Simulation summary

With optB86b-vdW, we obtain for a two-layer ZrSSe on SnS2 heterostructure in the AbC AcB stacking, with Se-Zr-S sequence from the bottom in the top layer (stacking listed bottom to top, anions in uppercase, layers strained to a common in-plane lattice constant) (remark: not checked against measurements) a calculated bandgap of 0.48 eV.

With HSE, we obtain for Sr_Hf-Ti_Hf in ordered Hf0.5Zr0.5O2 (Pc, No. 7) (polar orthorhombic phase, Hf and Zr in alternate (001) planes, charge -1, spin 1/2, about C1 symmetry, nucleus: Zr with 7 O at 2.02 to 2.40 Å, 2.1 Å from the atom with the most spin) (remark: this charge is never the stable one) a CQ(⁹¹Zr) of 27.6 MHz, a nuclear quadrupole coupling asymmetry η of 0.39, a site spin magnetisation (Voronoi-cell integration) of -0.013 electrons, a Ns↑ − Ns↓ in the atom's PAW sphere of -0.002 electrons, a p contribution to the site's PAW-sphere spin magnetisation of -0.001 electrons and an atomic d spin population ρd (PAW sphere) of -0.010 electrons.

Calculations on Si–O bond cleavage in Si(OH)3-OHf(OH)3 (hafnium silicate cluster model) by HF2⁻ in aqueous solution (associative pathway, 3 additional explicit waters, etchant concentration 1 mol/L) with LC-ωPBE-D3(BJ)/SMD//B3LYP-D4 (remark: this method missed its lab check; the metal has fewer neighbors than in many solids, so may react far more easily than its film; the metal may hold too few waters; forms with a further bridge, which can be much lower, were left out) yield an activation free energy at 25 °C (largest rise from the reactants or any earlier minimum) of 62.8 kJ/mol and a log10 k (Eyring, per bond, k in s⁻¹, 25 °C, 1 M etchant) of 1.8.

Calculations on the reaction Si2Cl6* → 2 SiCl3* on Co/Si-terminated CoSi(100) precovered with 6.8 Cl per nm² (supercell area of 1.17 nm²) with optB88-vdW//rev-vdW-DF2 (remark: the same calculation in rev-vdW-DF2 missed its lab check on clean surfaces' barriers; the layer rearranges into a higher form than its reference, and a lower one may exist; only an estimate, as no saddle converged) yield a reaction barrier measured from the adsorbed reactant of 3.77 eV and an apparent activation energy relative to the gas-phase reactant of 3.10 eV.

With r²SCAN on HSE06 geometries, we obtain for Tc on Al's site in wurtzite AlN (P63mc) (charge -2, spin 2, about Cs symmetry, nucleus: Tc with 4 N at 2.13 to 2.28 Å, part of the defect and with the most spin) a site spin magnetisation (Voronoi-cell integration) of 2.863 electrons.

Calculations on the band of the C-C stretch of CH bonded to two C and Ru (the lower in wavenumber of 2 such; one mode per cell) at the reacting site after the step RuCp2 → Ru(C5H5)* + C5H5* on Ir(111), with a quarter layer of O in fcc hollows (2×2) (1.0 nm² cell) with rev-vdW-DF2 (remark: such values missed their lab check in r2SCAN+rVV10; the product may have lower forms) yield an ω_harm of 1102 cm-1.

With DD-r²SCAN, we obtain for Na_Ca-V_F in fluorite CaF2 (minimum-energy configuration at every charge state) (remark: not checked against measurements) a relaxation volume in charge state 0 of -0.6 Å^3, a rate of change of formation energy with (001) in-plane biaxial tensile strain at charge 0 of 5 meV/%, a strain sensitivity of the defect formation energy under [110] uniaxial tensile stress, signed minimum over orientations (q = 0) of -1 meV/% and a highest slope of formation energy vs. tensile strain among defect orientations, uniaxial stress along [110], charge 0 of 4 meV/%.

With optB86b-vdW on r²SCAN geometries, we obtain for Fe on W's site in WN (Pm-3m) a μ(Fe) of 0 Bohr magnetons.

Calculations on amorphous HfO2 with one added Pt atom (EF = (E_VBM + E_CBM)/2) with r²SCAN+rVV10 on r²SCAN geometries (remark: not checked against measurements; a learned potential made the glass) yield an energetically favored charge state of 0.00 e.

Calculations on the aqueous oxidation of the Ge-H bond of Ge(GeH3)3-H (a cluster model of germanium) by peracetic acid with HF (extra explicit H2O: 3, etchant: 1 M and preassociated, oxidation: single-step) with ωB97M-V/SMD//B3LYP-D4 (remark: this method missed its lab check; probably too high, as this functional overestimates saddles with a long O-O bond) yield an electronic energy of the transition state relative to the separated reactants (Ge-O forms, H-O forms, Ge-H breaks and O-O breaks) of 70.4 kJ/mol.

With a mean-field microkinetic model on rev-vdW-DF2 (worse than guessing on published processes), we obtain for W thermal ALD on W(110) with WOCl4 as the precursor and Si2H6 as the co-reactant (doses: 10 Pa for 2 s then 100 Pa for 10 s, with 5 s purges) (remark: this model missed its lab check; some by-products' volatility is assumed; no growth of W, with solid WSi2 favoured; that may be false, as this functional puts deposition too far uphill) a net number of W atoms deposited per unit area per cycle at 100 °C of 0.13 atoms/nm².

With PBEsol ΔSCF on r²SCAN+rVV10 geometries, we obtain for a surface Pt atom (bonded to 9 Pt, and to N of the adsorbate; 0.1 Å above the adsorbate-free surface's top heavy atom; one of 3 alike) beside the adsorbed product of the step NH2* → NH* + H* (earlier: NH2 is adsorbed alone) on bare Pt(111) (coverage 0.94 per nm²) (remark: the program warned about the relaxation's electronic state; the product may have lower forms) a Pt 4f7/2 core-level binding energy relative to EF (calibrated against one experimental peak) of 71.35 eV and a Pt 4f7/2 BE shift from the substrate signal of 0.29 eV.